Computed values

We ran GGA-PBEsol on the (010) LuH2O2Cl surface (space group P21/m) (6.9 Å thick film) and found that its E_vac − E_CBM is 2.56 eV. When the (001) La4YSe5 surface (space group I4/m) (11.9 Å thick film) is calculated with GGA-PBEsol, the surface energy per unit area is 0.57 J m-2. We ran GGA-PBEsol on a neutral rubidium-on-calcium antisite defect in Rb2CaCl2I2 (space group I4/mmm) (calculated in a cell of 35 atoms) and found that its computed widest band gap in the vicinity of the Fermi level is 4.102 eV and its computed energy gap between occupied and unoccupied states is 0.000 eV. We ran HISS+SOC on CaPdPtAu4 (space group I-4m2) and found that its electronic DOS in a window of about ±0.4 eV centered on the Fermi energy is 0.279 states/eV per atom. When the (110) Mg4ZnGa surface (space group P4/mmm) (4.6 Å thick film) is calculated with r2SCAN+rVV10, the surface energy per unit area is 0.86 J m-2. We ran HSE on Sc4PtAu3 (space group Pmmm) and found that its electronic DOS in a window of about ±0.4 eV centered on the Fermi energy is 0.495 states/eV per atom. When a neutral Sn vacancy (site 3 of 3) in Sn3Ge5Se2Te6 (space group Cm) (48-atom cell) is calculated with GGA-PBEsol, the computed widest band gap in the vicinity of the Fermi level is 0.255 eV and the computed energy gap between occupied and unoccupied states is 0.000 eV. We ran HSE on TiNiP (space group Pnma) and found that its computed band-gap energy is 0.00 eV. We ran HSE on the (100) MgCd2SSe2 surface (space group Immm) (7.8 Å thick film) and found that its computed band-gap energy is 1.33 eV. We ran DFT-LDA on PdNiCuIn2 (space group P3m1) and found that its electronic DOS in a window of about ±0.4 eV centered on the Fermi energy is 0.481 states/eV per atom. When a neutral As vacancy (site 2 of 7) in In4Ga3As7 (space group P1) (28-atom cell) is calculated with HSE, the computed widest band gap in the vicinity of the Fermi level is 0.267 eV and the computed energy gap between occupied and unoccupied states is 0.000 eV. When the (010) surface of MgZn2O3 (space group Pmn21) (9.6 Å film) is calculated with GGA-PBEsol, the ionization potential (IP) is 5.11 eV. We ran HSE on gold-site gallium in V4AuC3 (space group P63/mmc) (Ga doping level: 25%) and found that its electronic DOS in a window of about ±0.4 eV centered on the Fermi energy is 0.352 states/eV per atom. We ran rVV10 on neutral interstitial hydrogen in Ta2NbWS8 (space group P-6m2) (36-atom cell, chemical potentials of the pure elements) and found that its formation energy is -0.46 eV. When the (100) Fe2PdNi surface (space group I4/mmm) (7.2 Å thick film) is calculated with HSEsol (remark: doubtful: it includes the strain energy of another functional's geometry), the surface energy per unit area is 2.13 J m-2. We ran HSE on the (010) HfPdSi surface (space group P21/m) (3.9 Å thick film) and found that its computed minimum direct energy gap is 0.497 eV.